- C15 HfCr$_{2}$, (111) facet, terminated by a half-occupied layer of Cr, with Hf beneath: DFT-r2SCAN surface energy 2.5 J m⁻²
- C$_{8}$H$_{7}$CuO$_{2}$S (Pc): r²SCAN+rVV10 interlayer d-spacing of the bulk 19.07 angstrom, shortest interlayer contact 2.22 angstrom
- magnesium oxide (Fm$\bar{3}$m), complex formed by substitutional boron on the magnesium site and substitutional lithium on the magnesium site (BMg–LiMg): DFT-HSE06 binding energy of the complex (Fermi energy at the valence band edge, positive means attraction) 0.86 eV, binding energy of the complex (Fermi energy at mid-gap, positive means attraction) 1.01 eV, binding energy of the complex (neutral pair from neutral constituents, positive means attraction) 6.32 eV
- In2AlN3 (Cmc21), Mg on Al's site: r²SCAN with HSE06 band edges (remark: further charges may be stable) number of unpaired spins in charge state 0 1, number of unpaired spins in charge state -1 0.00
- Ba$_{8}$Hf$_{3}$Sb$_{4}$O$_{24}$ (I4/mmm), (112) facet, terminated by a half-occupied layer of Sb, with Ba$_{4}$O$_{12}$ beneath, from the bulk band edges: DFT-r2SCAN ionization potential (IP) 5.2 eV
- cristobalite-like GeSe2 (I-42d), F on Se's site: DFT-HSE06 zero-phonon line (ZPL) for electron capture at q = 0 1.18 eV, structural relaxation energy after a defect of charge 0 captures an electron 0.70 eV, average phonon energy for electron capture in charge state 0 25 meV, Huang–Rhys factor S (lower bound, electron capture, q = 0) 28.5, classical barrier height E$_{b}$ for radiationless electron capture at defect charge 0 0.08 eV, luminescence peak if a centre of charge 0 captures an electron radiatively 0.48 eV
- parawollastonite (calcium metasilicate) (P2$_{1}$/c), substitutional nitrogen on the oxygen site (NO), site 4e at 0.27 0.12 0.39: DFT-HSE06 E(+/0) - E$_{VBM}$ 1.10 eV, donor ionization energy (+/0) 5.61 eV, acceptor ionization energy (0/−) 2.80 eV, E$_{CBM}$ - E(0/−) 3.90 eV
- Pb$_{x}$V$_{1-x}$O (x = 0.625) (P4/nmm), substitutionally disordered alloy: r²SCAN+rVV10 (remark: The cell didn't keep the structure that is given, since its atoms moved up to 1.7 Å from their sites, so its values are those of a distorted form) mean atomic volume 17 Å³ per atom